Calculated properties

With SevenNet-l3i5 (machine-learned potential), we obtain for YCuTl5 [P4/mmm] (on the lattice of YCuIn5) (remark: without LO-TO splitting) a highest Γ-point phonon frequency of 124 cm-1.

With hybrid DFT (HSE06), we obtain for MgGa2 [Fd-3m] a computed electronic band gap of 0.00 eV.

Calculations on Ta2NbSi6 [C222] with DFT (r2SCAN) yield a mean density of states in a window of roughly ±0.2 eV centred on EF of 0.313 states/eV per atom.

Calculations on ScZr4 [I4/m] with PET-OMAD-S (machine-learned potential) yield a compression modulus of 74 GPa.